Simulation summary

Crystal	Space group	System	Method	Remark	Result
1T-VTe2	P-3m1	sheet, 1 layer	DFT-LDA	-	density of states N(E) averaged over approximately EF ± 0.2 eV 0.682 states/eV per atom; spin polarization near the Fermi level -20.75 %; maximum spin magnetic moment on a single atom 0.762 Bohr magnetons
Cu2PdSn(010)	#11	8.8 Å film	r²SCAN	-	density of states N(E) averaged over approximately EF ± 0.2 eV 0.337 states/eV per atom
palladium diarsenide	#139	-	LDA (VWN)	-	density of states N(E) averaged over approximately EF ± 0.2 eV 0.411 states/eV per atom; mean magnitude of the group velocity on the Fermi surface 7.892 10⁵ m/s
VNbO4	#119	-	GGA-PBEsol	-	density of states N(E) averaged over approximately EF ± 0.2 eV 0.575 states/eV per atom; spin polarization near the Fermi level 89.73 %; maximum spin magnetic moment on a single atom 1.647 Bohr magnetons
MgCuO2	#31	-	GGA-PBE	-	density of states N(E) averaged over approximately EF ± 0.2 eV 0.657 states/eV per atom; spin polarization near the Fermi level -49.90 %; maximum spin magnetic moment on a single atom 0.463 Bohr magnetons
W2Mo(110)	#12	9.0 Å film	GGA-PBE	-	density of states N(E) averaged over approximately EF ± 0.2 eV 0.820 states/eV per atom
titanium disulfide	#164	isolated sheet, 3 layers	DFT-LDA	doubtful	density of states N(E) averaged over approximately EF ± 0.2 eV 0.174 states/eV per atom
WTiC2(10-10)	#166	3.5 Å film	r²SCAN	-	density of states N(E) averaged over approximately EF ± 0.2 eV 0.513 states/eV per atom
AuCdSn2(10-10)	#164	15.6 Å film	GGA-PBE	-	density of states N(E) averaged over approximately EF ± 0.2 eV 0.378 states/eV per atom
Y2Mn2AlSb	Amm2	-	GGA-PBEsol	-	density of states N(E) averaged over approximately EF ± 0.2 eV 1.251 states/eV per atom; spin polarization near the Fermi level -28.55 %; maximum spin magnetic moment on a single atom 2.792 Bohr magnetons
TaWSe4	#12	isolated sheet, 1 layer	DFT-LDA	-	density of states N(E) averaged over approximately EF ± 0.2 eV 0.552 states/eV per atom
titanium monoxide	-	slab model of the (10-11) surface, about 7 Å thick	AM05	-	density of states N(E) averaged over approximately EF ± 0.2 eV 0.533 states/eV per atom
Co2FeAl(110)	#225	4.0 Å film	GGA-PBE	-	density of states N(E) averaged over approximately EF ± 0.2 eV 1.019 states/eV per atom; spin polarization near the Fermi level -45.62 %; maximum spin magnetic moment on a single atom 2.665 Bohr magnetons
tetrataenite (NiFe)	-	(110) slab, 3.5 Å film	GGA-PBEsol	-	density of states N(E) averaged over approximately EF ± 0.2 eV 1.048 states/eV per atom; spin polarization near the Fermi level -55.40 %; maximum spin magnetic moment on a single atom 2.798 Bohr magnetons
TiVSi4	F222	-	AM05	-	density of states N(E) averaged over approximately EF ± 0.2 eV 0.328 states/eV per atom
TiNiSi2(100)	#31	9.5 Å film	r2SCAN+rVV10	-	density of states N(E) averaged over approximately EF ± 0.2 eV 0.440 states/eV per atom